Formula; Space group; System; Functional; Remark; Result
rhombohedral ordered MgMnS₁.₅Te₀.₅; R3m; -; PBEsol+SOC; -; total magnetic moment per atom 1.25 μB/atom
Ir6CoNi; C2/m; spins parallel; DFT-LDA; doubtful; mean atomic volume 13.1 Å^3/atom
orthorhombic ordered Cd₀.₂Hg₀.₈Se₀.₂Te₀.₈; Imm2; -; r²SCANh; -; computed E_gap 0.15 eV
Sr2ScFe3O9; P-3m1; -; DFT (PBEsol); -; formation energy -2.10 eV per atom
tetragonal ordered Zr₀.₅Ti₀.₅GeO₄; I4̄; (001) biaxial strain, ε = -1.2%; HSE06 hybrid DFT; -; computed E_gap 4.51 eV
tetragonal Nd₂MnReGa₂ intermetallic; P4̄m2; -; PET-OMat-S (machine-learned potential); -; bulk elastic modulus 69 GPa
tetragonal Ba₅Bi₂OSe; P4/mmm; -; HSE06 hybrid DFT; -; "threshold energy for strong absorption (10 per micrometer) 1.908 eV; reflectance R at λ = 589 nm 29.56 %; index of refraction at 589 nm 3.212; extinction coefficient κ (λ = 589 nm) 0.706; index of refraction at 193 nm 1.424; extinction coefficient κ (λ = 193 nm) 1.364"
monoclinic Ta₅W₂ intermetallic; C2/m; -; DFT (PBEsol); -; mean atomic volume 17.0 Å^3/atom